1. Rb2TeCl4F2 [C2/m]: hybrid DFT (HSE06) calculated smallest direct gap 3.91 eV, calculated fundamental gap including spin–orbit effects 3.45 eV, calculated SOC-corrected minimum direct gap 3.73 eV